Calculated properties

According to B2GP-PLYP-D3(BJ)//ωB97X-D3(BJ), gaseous IrOBr (name: bromooxoiridium) has a relative electronic energy of the triplet (singlet = 0) of 0.46 eV.
At the PBEsol ΔSCF on r2SCAN+rVV10 geometries level, an Al atom (bonded to 3 N, and to O of the surface) of intact adsorbed Al(NMe2)3 on α-cristobalite SiO$_2$(101) surface with 4.9 single silanol groups per nm² (at a coverage of 0.61/nm²) (remark: not checked against measurements; at best metastable, as a reacted form is lower) shows a core-level Al 2p3/2 binding-energy shift (relative to Al bonded to 3 N in gaseous Al(NMe2)3) of 0.46 eV.
At the r²SCAN level, a free-standing (110) nanofilm (thickness 0.89 nm) of molybdenum [Im$\bar{3}$m] (4-layer slab) (remark: this method missed its lab check on elements' work functions) shows a Φ of 4.65 eV.
According to r²SCAN, interstitial C next to interstitial O in diamond cubic Si [Fd-3m] (charge +1, Cs symmetry, local vibrational mode: the 4th highest of 4) has a kinetic energy distribution (KED) fraction for one silicon atom 1.77 Å from the defect's oxygen of 0.44, a mode kinetic energy fraction on the defect O of 0.20, a kinetic energy distribution (KED) fraction for one silicon atom 1.79 Å from the defect's carbon of 0.12, a kinetic energy distribution (KED) fraction for one silicon atom 1.76 Å from the defect's oxygen of 0.09 and a vibration angle of the defect's O atom from a ⟨111⟩ direction of 19 deg.